First-principles data

NaBa$_2$Ge$_2$ (space group P4/mbm, No. 127) was studied in r²SCAN (remark: the magnetic order is undecided), where its net moment equals 0.1 μB/atom. Within PBEsol, Mg$_6$BeB$_2$ (space group P31m, No. 157) is found to have an energy of formation of 0.1 eV/atom. Within r²SCAN, Ba$_3$LaV$_2$Mo$_2$O$_{12}$ (space group Pn-3m, No. 224) (wavelength: 555, thickness: 200) is found to have a least plasma energy over polarisations of 1.06 eV, a ratio of the second-greatest to the greatest of the three principal plasma energies of 1, a width of the clear window above the lowest plasmon of 0.00 eV, a reflectance at 555 nm of 4 %, a plasmonic quality −ε1/ε2 at 555 nm of 0.00 and a lightness L* of 33. Within r²SCAN, LiMg$_2$NTe (space group P4/mmm, No. 123) is found to have a volume of 16 Å³/atom. Bi$_2$SiTeO$_8$ (space group P-1, No. 2) was studied in r²SCAN+rVV10 with the gap of HSE06, with independent particles, where its highest principal long-wave refractive index equals 2.25 and its energy of the single oscillator that stands for its dispersion equals 8.3 eV. Within r²SCAN, nickelskutterudite (NiAs$_3$) (space group Im-3, No. 204) is found to have a net moment of 0.0 μB/atom. Within r²SCAN, CuBe$_2$BS$_4$ (space group P-42m, No. 111) is found to have a density of 3.20 g/cm³, an energy above competing phases of 68 meV/atom and a cohesive energy of 4.45 eV/atom. Within r²SCAN, Sc$_4$Ti$_3$O$_{12}$ (space group R3m, No. 160) is found to have an electronic permittivity by r2SCAN of 4.72. V3(O2)F13 (space group P21/m) was studied in r²SCAN+U+rVV10, where its bulk modulus equals 16 GPa. NaHg6Zn (space group I-42m) was studied in r²SCAN+rVV10, where its width of the hyperbolic range of photon energy equals 0.00 eV, its chroma C* equals 2, its lightness L* equals 86, its redness a* equals 2, its yellowness b* equals 0.0 and its least plasma energy over polarisations equals 4.44 eV. MoOs4B5 (space group P-6m2) was studied in r²SCAN, where its shear modulus equals 214 GPa and its Young's modulus equals 534 GPa. Mg$_7$Be$_5$Si$_6$O$_{24}$ (space group P1, No. 1) was studied in r²SCAN, at 300 K with vibrations, where its volume at 300 K with vibrations by r2SCAN equals 10.83 Å³ per atom. Within r²SCAN, W$_3$Ni$_3$B$_2$ (space group P-62m, No. 189) is found to have a bulk modulus of 308 GPa. Within r²SCAN, ZnSi$_2$S (space group R3m, No. 160) is found to have an electronic permittivity by r2SCAN of 8.86. Within r²SCAN, Ti$_4$NbN$_4$ (space group P3m1, No. 156) is found to have a spread of the superconducting gap over the Fermi surface in r2SCAN, with any correction for spin-orbit coupling of 41 %, a London penetration depth without defects in r2SCAN, with any correction for spin-orbit coupling of 55 nm, a coherence length without defects in r2SCAN, with any correction for spin-orbit coupling of 43 nm, a product of λ and the phonons' mean square energy in r2SCAN, with any correction for spin-orbit coupling of 1107 meV² and a logarithmic mean energy of the phonons that couple of 32.1 meV. CsHgScSeS$_2$ (space group Cmcm, No. 63) was studied in HSEsol, of the electrons alone, at long wavelengths, where its birefringence equals 0.515 and its refractive index equals 2.342. When Mg3Bi2 (La2O3 type (D5_2), P-3m1) is measured, the formation enthalpy is -155 kJ/mol (298 K). Within r²SCAN, Mg3Bi2 (space group I-42d) is found to have an energy of formation of -0.3 eV/atom. A (010)-oriented surface of Ba$_2$Ni$_2$Cu (space group Cmce, No. 64) (nonmagnetic calculation) was studied in r²SCAN, where its surface energy equals 0.2 J/m2. Within r²SCAN+rVV10, LiCuMo$_2$N$_4$ (space group R3m, No. 160) (remark: the magnetic order is undecided) is found to have a largest atomic moment of 0.27 μB, a magnetisation of 0.00 T, a size of the spin polarisation at Fermi level of 0.00 % and a lead of parallel spins over the best other order of -2 meV per magnetic atom. A (010)-oriented surface of Fe$_5$CoB$_2$ (space group Pmn2$_1$, No. 31) was studied in r²SCAN, where its surface energy equals 2.9 J/m2. Bi$_5$GaF$_6$ (space group R32, No. 155) (wavelength: 193) was studied in HSE06 with independent particles, where its absorption coefficient at 193 nm on HSE06's bands equals 119.48 per μm and its electronic permittivity by independent particles on HSE06's bands equals 10.04. As$_2$Se$_2$S (space group P2$_1$, No. 4) was studied in r²SCAN+rVV10, where its bulk modulus equals 18 GPa. Lu$_3$BiMo$_2$O$_{12}$ (space group P-1, No. 2) was studied in r²SCAN+U, where its share of the heat-carrying phonons' scattering that is by four-phonon collisions at 300 K by the Boltzmann equation in r2SCAN+U equals 12.2 %. Cs$_4$AgNi$_2$AuO$_8$ (space group Cm, No. 8) (temperature: 300) was studied in Boltzmann equation in the hybrid HSE06 (remark: without scattering by spins), where its mean lattice thermal conductivity in HSE06 at 300 K equals 1.88 W/(m K), its lattice thermal conductivity in its worst direction at 300 K by the Boltzmann equation in HSE06 equals 0.54 W/(m K) and its ratio of the best direction's lattice thermal conductivity to the worst's at 300 K by the Boltzmann equation in HSE06 equals 7.95.